Calculated properties

## orthorhombic V2SiO5 in Fddd, no. 70
r2SCAN+U results
theoretical density: 3.88 g/cm^3
E_hull (compound itself excluded from the hull): -16 meV atom⁻¹